1. Zn4Se3Te (space group P3m1): PBEsol volume 23.8 Å³/atom
2. NaLiClBr (space group R3m), at 1 GPa: LDA volume 19.1 Å³/atom